Simulation summary

band alignment (HSE06, as a correction to r2SCAN+rVV10) run on CuAlSiTe4 (I-4), (110) surface finished: limiting carrier injection barrier from rutile TiO2 (HSE06) = -2.51 eV, HSE06 conduction band minimum of the most stable surface referenced to the rutile TiO2 CBM = 0.72 eV, VBO relative to rutile TiO2 (HSE06, positive for a VBM below that of the rutile) = -2.51 eV